First-principles data

Calculations on Cu3Mn2O6 (C2/m) with r2SCAN+rVV10 yield a ΔEf of -1.3 eV/atom.

Calculations on Ag2AsRb (P4/nmm) with r²SCAN yield a ΔEf of -0.3 eV/atom.

Calculations on Lu3O7Ta (C2221) with r2SCANh yield a ΔEf of -3.7 eV/atom.

Calculations on AlHO2 (Pmn21) with GGA-PBE yield a ΔEf of -2.2 eV/atom. When AlHO2 (boehmite, Cmcm) is measured, the formation enthalpy is -985.3 kJ/mol (298.15 K).

With r2SCAN+U, we obtain for Cl2Mn (I-42d) a ΔEf of -1.6 eV/atom. Experiment gives Cl2Mn (R-3m) a formation enthalpy of -112 kcal/mol.

Calculations on Co9H4Ni7 (R3m) with r²SCAN yield a ΔEf of 0.0 eV/atom.

Calculations on CsS2Sb (C2/c) with r²SCAN yield a ΔEf of -0.9 eV/atom.

With HSE06+D3, we obtain for I10Nb4O5 (C2) a ΔEf of -1.3 eV/atom.

Calculations on Br4HgRb2 (P21) with r2SCAN+rVV10 yield a ΔEf of -1.4 eV/atom.

With GGA-PBE, we obtain for LiNa7Te (P4/nmm) a ΔEf of -0.3 eV/atom.

Calculations on As2Mg2Mn (P-3m1) with r²SCAN yield a ΔEf of -0.6 eV/atom.

With r2SCAN+U, we obtain for γ-Ag2O4W a ΔEf of -1.3 eV/atom. In the lab, Ag2O4W (phase not stated) shows a formation enthalpy of -221.2 kcal/mol, or -1.37 eV/atom (298 K).

With r2SCAN+U+rVV10, we obtain for AsCrO4 (I41md) a ΔEf of -1.8 eV/atom. In experiments on AsCrO4 (phase not stated), the formation enthalpy is -1062.1 kJ/mol (298.15 K).

With r2SCAN+rVV10, we obtain for ClNNb (P21/m) a ΔEf of -1.4 eV/atom.

Calculations on AgAsLi2 (P63mc) with r²SCAN yield a ΔEf of -0.5 eV/atom.

With r2SCAN+rVV10, we obtain for LaLiO2 (I41/amd) a ΔEf of -2.9 eV/atom.